Computed values

## P63mc phase of ZnO incorporating 2.6×10²¹ Ge atoms per cm³ in place of 6.25% of its Zn atoms, neutral dopants on a regular lattice, r2SCAN cell of the dopant-free crystal, SOC off
LAK on r2SCAN geometries results
remark: not checked against measurements
theoretical average energy of the dopant-induced band in the gap above Ev: 0.87 eV
theoretical bottom of the impurity band in the band gap, measured from the valence band maximum: 0.25 eV
theoretical high-energy edge of the impurity band in the forbidden gap, measured from the top of the valence band: 1.06 eV
electron occupancy of the impurity band in the bandgap: 100 %
weight of the in-gap impurity states on the Ge site: 24 %
fraction of the in-gap impurity band localized on the nearest neighbors of Ge: 51 %

## hexagonal MoTe2 (2H, P63/mmc) with 6.25% P occupancy of the Te site (1.6×10²¹ P atoms/cm³), layered bulk, periodic dopants (q = 0), undoped r2SCAN+rVV10 cell, w/o SOC
TASK on r2SCAN+rVV10 geometries results
remark: not checked against measurements; its carriers are neither clearly free nor bound; the valence band edge is ill-defined
theoretical average energy of the dopant-induced band in the gap above Ev: 0.15 eV
theoretical bottom of the impurity band in the band gap, measured from the valence band maximum: -0.22 eV
theoretical high-energy edge of the impurity band in the forbidden gap, measured from the top of the valence band: 0.65 eV
electron occupancy of the impurity band in the bandgap: 50 %
weight of the in-gap impurity states on the P site: 14 %
fraction of the in-gap impurity band localized on the nearest neighbors of P: 48 %

## 4H-SiC (P63mc) with Ge on 1.56% of the C sites (7.6×10²⁰ cm⁻³), periodic array of neutral dopants, site beside 4 Si (quasi-cubic), at the undoped r2SCAN lattice, site symmetry 3m, no spin-orbit coupling
LAK on r2SCAN geometries results
remark: not checked against measurements; another form is close in energy, and other methods may prefer it; the valence band edge is ill-defined
theoretical average energy of the dopant-induced band in the gap above Ev: 0.27 eV
theoretical bottom of the impurity band in the band gap, measured from the valence band maximum: 0.01 eV
theoretical high-energy edge of the impurity band in the forbidden gap, measured from the top of the valence band: 0.45 eV
electron occupancy of the impurity band in the bandgap: 100 %
weight of the in-gap impurity states on the Ge site: 24 %
fraction of the in-gap impurity band localized on the nearest neighbors of Ge: 17 %